When a neutral Pd vacancy (site 4 of 6) in Pd9GaSn2 (I4mm) (24-atom cell, from the pure elements) is calculated with N12 (remark: doubtful: it includes the strain energy of another functional's geometry), the E_f is 1.34 eV.

When a neutral copper vacancy in In4Cu (C2/m) (30-atom supercell, In-rich conditions) is calculated with PET-OMAD-S (machine-learned potential), the E_f is 0.38 eV.

When a neutral S-on-Se antisite (site 5 of 5) in TaSn2SSe5 (P3m1) (36-atom cell, from the pure elements) is calculated with optB88-vdW, the E_f is -0.53 eV.

When a neutral oxygen vacancy (site 4 of 8) in Sn5Cd4GeO16 (P-1) (supercell size: 52 atoms, reference: pure elements) is calculated with r2SCAN+rVV10 (remark: doubtful: it includes the strain energy of another functional's geometry), the E_f is 3.91 eV.

When a neutral bismuth vacancy in Bi4Y5S (I4/m) (supercell size: 30 atoms, reference: pure elements) is calculated with r2SCAN+SOC (remark: doubtful: it includes the strain energy of another functional's geometry), the E_f is 3.22 eV.

We ran SCAN+rVV10 on a neutral yttrium-on-indium antisite defect (site 1 of 3) in In3Sc3Y2N8 (P-4m2) (supercell size: 32 atoms, reference: pure elements) (remark: doubtful: it includes the strain energy of another functional's geometry) and found that its E_f is -4.36 eV.

When a neutral cadmium-on-strontium antisite defect in CdSr2O3 (Immm) (supercell size: 30 atoms, reference: pure elements) is calculated with r²SCAN, the E_f is 3.51 eV.

When a neutral selenium vacancy (site 2 of 5) in Nb2Se9 (C2/c) (44-atom supercell, Se-rich conditions) is calculated with vdW-DF (remark: doubtful: it includes the strain energy of another functional's geometry), the E_f is 0.20 eV.

We ran PBEsol on a neutral germanium vacancy (3-fold site) in GeSe (Cm) (30-atom supercell, Ge-rich conditions) and found that its E_f is 0.82 eV.

When a neutral lanthanum-on-osmium antisite defect in Os2LaB2 (Fddd) (supercell size: 30 atoms, reference: pure elements) is calculated with MACE-MPA-0 (machine-learned potential), the E_f is 1.88 eV.

When a neutral hafnium vacancy in HfGe3O8 (P2/m) (supercell size: 48 atoms, reference: pure elements) is calculated with r²SCAN (remark: doubtful), the E_f is 16.17 eV.

When a neutral magnesium-on-silver antisite defect in ZnAgMgSr (R3m) (supercell size: 32 atoms, reference: pure elements) is calculated with PBEsol, the E_f is 0.68 eV.